First-principles data

BEEF-vdW + harmonic transition-state theory on rescaled rev-vdW-DF2 geometries and vibrations gives migration of the N atom deeper into C54-type TiSi₂ at its Si-terminated (111) surface (axes a < b < c, 1.5 N atoms/nm², from its most stable site on the surface to that up to 2.15 Å deep) (remark: not checked against measurements; the clean surface is partly reconstructed) a lg(k/s⁻¹) at 200 °C of 0.4, a lg(k/s⁻¹) at 300 °C of 2.6 and a lg(k/s⁻¹) at 400 °C of 4.1.

BEEF-vdW + harmonic transition-state theory on rescaled rev-vdW-DF2 geometries and vibrations gives hydrogen outdiffusion at the palladium (100) surface (H areal density 1.6 × 10¹⁴ cm⁻², depth 2.15–4.3 Å → 0–2.15 Å, lowest-energy subsurface site in each range, w/o tunneling) a lg(k/s⁻¹) at 200 °C of 10.3, a lg(k/s⁻¹) at 300 °C of 10.6 and a lg(k/s⁻¹) at 400 °C of 10.8.

transition-state theory on ωB97M-V//PBE0-D3(BJ) with Lindemann falloff gives the gas-phase reaction AlH(CH3)I → Al(CH3) + HI (remark: this method missed its lab check on main-group rates) a log10 of the rate constant in s⁻¹ at 300 °C in 100 Pa of N₂ of -11.1.

transition-state theory on PBE0-D3(BJ) with Lindemann falloff gives the gas-phase reaction Al(N(CH3)2)(CH3)2 → AlH(CH3)2 + CH3NCH2 (remark: the same calculation in ωB97M-V missed its lab check on main-group rates; the saddle lies below the separated products) a log10 of the rate constant in s⁻¹ at 300 °C in 100 Pa of N₂ of -1.4.

r2SCAN+rVV10 + harmonic transition-state theory on rescaled rev-vdW-DF2 geometries and vibrations predicts that near-surface diffusion of atomic B into the Cu(111) slab (from the most stable adsorbed state of B to its most stable absorbed state at depth ≤ 2.15 Å, at 2.0 atoms/nm²) (remark: not checked against measurements) has a lg(k/s⁻¹) at 200 °C of 8.7, a lg(k/s⁻¹) at 300 °C of 9.5 and a lg(k/s⁻¹) at 400 °C of 10.0.

BEEF-vdW + harmonic transition-state theory on rescaled rev-vdW-DF2 geometries and vibrations predicts that near-surface diffusion of atomic O into the Ta(110) slab (from the most stable adsorbed state of O to its most stable absorbed state at depth ≤ 2.15 Å, at 1.6 atoms/nm²) has a lg(k/s⁻¹) at 200 °C of -10.1, a lg(k/s⁻¹) at 300 °C of -6.1 and a lg(k/s⁻¹) at 400 °C of -3.3.

transition-state theory on r2SCAN-D4//PBE0-D3(BJ) with Lindemann falloff predicts that the gas-phase reaction Al(N(CH3)2)I2 → AlHI2 + CH3NCH2 (remark: the same calculation in ωB97M-V missed its lab check on main-group rates; the saddle lies below the separated products) has a log10 of the rate constant in s⁻¹ at 300 °C in 100 Pa of N₂ of -0.4.

r2SCAN+rVV10 + harmonic transition-state theory on rescaled rev-vdW-DF2 geometries and vibrations gives outward hopping of H atoms at the Al₃Sc(111) surface with Al/Sc termination (H areal density 1.1 × 10¹⁴ cm⁻², depth 2.15–4.3 Å → 0–2.15 Å, lowest-energy subsurface site in each range, w/o tunneling) (remark: not checked against measurements) a lg(k/s⁻¹) at 200 °C of 12.1, a lg(k/s⁻¹) at 300 °C of 12.3 and a lg(k/s⁻¹) at 400 °C of 12.4.